Calculated properties

When the (20-21) surface plane of hexagonal Al$_3$AuNb$_2$ (#194) is calculated with RPBE (remark: on (20−21), next to Nb), the dissociation barrier of adsorbed H$_2$ (RPBE) is 0.00 eV, the RPBE transition-state energy for H$_2$ dissociation is -0.36 eV and the final-state energy E$_{FS}$ for H$_2$ dissociation (adjacent fragments, RPBE) is -0.74 eV.
We ran RPBE on the (201) surface plane of orthorhombic InSc$_3$S (#62) (remark: on the In side of (201), next to Sc) and found that its dissociation barrier of adsorbed H$_2$ (RPBE) is 0.10 eV, its RPBE transition-state energy for H$_2$ dissociation is -0.11 eV and its final-state energy E$_{FS}$ for H$_2$ dissociation (adjacent fragments, RPBE) is -1.33 eV.
We ran RPBE on the (010) surface of Co2SnAs (P21/c) (remark: on (010), next to Co) and found that its dissociation barrier of adsorbed H$_2$ (RPBE) is 0.04 eV and its final-state energy E$_{FS}$ for H$_2$ dissociation (adjacent fragments, RPBE) is -0.10 eV.